Calculated properties

Compound	Space group	Functional	Remark	Energy of mixing from Ga2AlP3 and Sc2AlP3 in the C222 structure [meV/atom]
Sc3GaAl2P6	C222, no. 21	HSE06 hybrid DFT	doubtful: the cell and its end members may not have kept one structure	35.16